1. ScZrMn$_2$Si$_2$ (P2$_1$/c): DFT (r2SCAN) compression modulus 111 GPa
2. Li26AgBi9 (P63/mcm): r2SCAN+rVV10, quasi-harmonic to first order r²SCAN orientation-averaged coefficient of linear thermal expansion at 300 K 22.9 ×10⁻⁶ K⁻¹, r2SCAN-calculated mean Grüneisen constant at 300 K 1.02, thermal pressure coefficient αK_T at 300 K calculated with r²SCAN 1.80 MPa/K
3. Cs3Er2Br3Cl6 (P-3m1): HSE06 under pressure (with r2SCAN+rVV10's cells and pressures) (remark: 4f levels left out) derivative of the minimum direct HSE06 bandgap with respect to ln V 1.01 eV
4. YFe$_{10}$Ge$_2$ (I4/mmm): DFT (r2SCAN) modulus of rigidity 45 GPa, Young's modulus 120 GPa
5. Y$_2$Re$_2$O$_7$ (Fd$\bar{3}$m): DFT (r2SCAN) net magnetization 0.00 μ_B/atom
6. Pb$_2$InSbTe$_4$ (R$\bar{3}$m): r2SCAN+rVV10 cell volume per atom 33.2 A^3/atom
7. V$_2$Cr$_3$Si (Cmmm): DFT (r2SCAN) net magnetization 0.60 μ_B/atom
8. TiMoSi$_2$ (Pnma): DFT (r2SCAN) E$_{form}$ -0.57 eV per atom
9. MgW$_3$CN$_4$ (R3m): DFT (r2SCAN) compression modulus 329 GPa
10. ThZr$_3$Pt$_4$ (Pmm2): the RPA on the bulk modulus (on r2SCAN's orbitals) random phase approximation (RPA) bulk modulus B 178 GPa
11. GdTe$_2$ (P4/nmm): DFT (r2SCAN) theoretical density 7.67 g/cc, energy relative to competing phases 29 meV/atom, E$_{coh}$ 4.22 eV per atom, DOS at E$_F$ 0.20 per eV per atom
12. Tm$_2$YbS$_4$ (Pnma): DFT (r2SCAN) E$_{form}$ -2.43 eV per atom